DFT results

MgZnO2 (Pmc21) with Ce on 3.12% of the Zn sites (6.6×10²⁰ cm⁻³), ordered alloy, periodic array of neutral dopants, at the undoped r2SCAN lattice by r2SCAN meta-GGA (remark: not checked against measurements) -> mean linear lattice strain if the cell were freed 0.409 %, lattice strain along a if the cell were freed 0.344 %, lattice strain along b if the cell were freed 0.588 %, lattice strain along c if the cell were freed 0.296 %, linear lattice strain per dopant density 6.19 Å³, calculated change in the band gap from the dopants' lattice strain alone -0.040 eV